First-principles data

BaPdO3(10-10) slab (P63mc), 9.8 Å film / DFT-LDA / ionization energy: 3.65 eV
Pb5CdSe6(010) slab (C2/m), 12.8 Å film / optPBE-vdW / ionization energy: 4.85 eV
Cs5HF4 (I4/m), (110) surface, 20.1 Å film / r2SCAN+D3(BJ)-ATM+SOC / ionization energy: 3.12 eV
Rb2MgClBr3 (Immm), (100) surface, 7.5 Å film / r2SCAN+D3(BJ) / ionization energy: 5.72 eV
Cd2Hg3S2Te3(11-20) slab (R3m), 8.8 Å film / r2SCAN meta-GGA / ionization energy: 5.46 eV
Mn2NiO8, sheet / GAM / ionization energy: 7.90 eV
KLi2AcBi2 (P-3m1), (11-20) surface, 4.9 Å film / HSEsol / ionization energy: 3.59 eV
Mg2MnI6, neutral manganese-site vacancy (VMn) in a sheet, 36-atom cell / HISS / ionization energy: 7.15 eV